DFT results

[HSE06 on r²SCAN+rVV10 geometries] a free-standing (011) film of 4 cation layers cut from polar orthorhombic (Pca21) ZrO2, polar axis c, with 3 H2O taken up on each face and 1 × (H⁺ taken off on the positive face and H⁺ added on the negative face) per 38 Å² cell (remark: not checked against measurements; some molecules are loosely bound and turn easily; sensitive to the arrangement of H; the k-mesh can miss a band edge): ionisation energy (polarization's positive face) = 7.50 eV, ionisation energy (polarization's negative face) = 7.40 eV, electron affinity (polarization's positive face) = 1.91 eV, electron affinity (polarization's negative face) = 1.81 eV, calculated band gap (counting any surface states) = 5.59 eV
[HSE06 on r²SCAN+rVV10 geometries] unsupported 4-cation-layer (001) slab cleaved from ferroelectric o-HfO2 (Pca21), polar c axis, OH⁻ groups added to the positive face and H⁺ ions to the negative face, 1 of each per 26 Å² surface cell (remark: this method missed its lab check; sensitive to the arrangement of H; the k-mesh can miss a band edge): ionisation energy (from the bulk band edge, polarization's positive face) = 7.74 eV, ionisation energy (from the bulk band edge, polarization's negative face) = 7.74 eV
[one-shot HSE06 on r²SCAN+rVV10 orbitals and geometries] m-Hf0.5Zr0.5O2 (111) slab in vacuum (P21/c, 5 cation layers), 1 NH3 adsorbed on each side of the slab per 49 Å² cell, alternating Hf and Zr cation planes (remark: not checked against measurements; sensitive to the arrangement of H; the k-mesh can miss a band edge): ionisation energy (mean of both faces) = 6.76 eV, electron affinity (mean of both faces) = 1.23 eV, calculated band gap (counting any surface states) = 5.54 eV